Calculated properties

Compound  Space group  Case  Functional  Remark  Energy of substitution [eV]
Cu2Ag3  No. 166  Fe_Cu defect (next to 3 Ag and 9 Cu), substitution level 1/16  BEEF-vdW  doubtful: it includes the strain energy of another functional's geometry  0.8
SrCuAl2  R-3m  Zr substituting for Sr, 1 in 8  HSE06  -  0.6
In2FeTi6  No. 189  Zr_Ti defect (13-fold site), substitution level 1/18  HSE06  -  0.0
RbCsAs3  No. 69  K_Cs defect, substitution level 1/6  r2SCAN+D3(BJ)-ATM+SOC  doubtful: it includes the strain energy of another functional's geometry  0.2
In4NPAs2  Pm  O substituting for P, 1 in 4  r2SCAN+D4  -  -1.8
W4NbTa2  No. 8  Hf_Ta defect (8-fold site), substitution level 1/8  MS-B86bl  doubtful: it includes the strain energy of another functional's geometry  0.7
ZnHgSeTe  No. 115  Ga_Zn defect (next to 4 Se), substitution level 1/8  r2SCAN  -  1.0
Al6Co5Ir  No. 12  Cu_Co defect (site 1 of 3), substitution level 1/15  HSE06  doubtful: it includes the strain energy of another functional's geometry  1.2